Calculated properties

1. monoclinic HfO2, vacancy on the oxygen sublattice (VO), charge 0, on the O site with 4 Hf at 2.14 to 2.25 Å, atom: Hf with 6 O at 2.04 to 2.23 Å, 2.1 Å from the defect: r²SCAN ΔSCF (remark: such values missed their lab check, which had only other elements; the frozen core may make Hf's shifts 10 to 20% too large) Hf 4f XPS chemical shift relative to the defect-free host -0.70 eV, Hf 4f initial-state CLS vs. defect-free bulk -0.28 eV, final-state term of the Hf 4f CLS (referenced to the defect-free bulk) -0.42 eV
2. a-HfO2 on a-SiO2, Hf atom (bonded to 6 O at 1.94 to 2.27 Å; 3.5 Å from the defect's centre; 1.2 Å into the amorphous HfO2 from the interface) at interstitial H (charge +1; 4.6 Å into the amorphous HfO2 from the interface) in a stack: PBEsol ΔSCF on HSE06 geometries (remark: atoms' shifts narrowly missed their lab check; one small model of the interface; the frozen core made Hf's shifts 21% too large in test molecules) ΔEB(Hf 4f) relative to the same atom in the defect-free system 0.25 eV, Hf 4f binding-energy shift excluding final-state screening, vs. the same atom with no defect 0.24 eV, contribution of final-state screening to the hafnium 4f XPS shift compared with the same atom without the defect 0.01 eV
3. monoclinic HfO2(010) between TiN(001) electrodes with 7.5 more O per nm², Hf atom (bonded to 1 F at 2.02 Å and 5 O at 2.02 to 2.19 Å; bonded to the added F; 3.1 Å into the monoclinic HfO2(010) from the electrode's outer plane) at F on O's site (1.6 Å into the monoclinic HfO2(010) from the electrode's outer plane) in a stack: PBEsol ΔSCF on r²SCAN geometries (remark: atoms' shifts narrowly missed their lab check; one small model of the interface; the shift's zero is unsure by a few tenths of an eV; the frozen core made Hf's shifts 21% too large in test molecules) Hf 4f CLS vs. the average BE 3–5.5 Å from the metal in defect-free m-HfO2(010) 0.23 eV, initial-state part of the Hf 4f XPS chemical shift, measured from the mean line position 3–5.5 Å away from the metal in (010)-oriented monoclinic HfO2 with the defect absent 0.20 eV, Hf 4f ΔBE, final-state part (ref. mean line 3–5.5 Å from the metal in defect-free m-HfO2(010)) 0.03 eV
4. orthorhombic Hf0.5Zr0.5O2(100) on amorphous SiO2, Hf atom (bonded to 7 O at 1.94 to 2.53 Å and 1 H at 2.01 Å; bonded to the added H; 1.5 Å into the orthorhombic Hf0.5Zr0.5O2 from the interface) at interstitial H (charge -1; 3.4 Å into the orthorhombic Hf0.5Zr0.5O2 from the interface) in a stack: HSE06 ΔSCF (remark: atoms' shifts narrowly missed their lab check; one small model of the interface; the alloy is an ordered stand-in; the frozen core made Hf's shifts 21% too large in test molecules) core-level Hf 4f binding-energy shift (relative to the mean line inside the orthorhombic Hf0.5Zr0.5O2 without the defect) -0.55 eV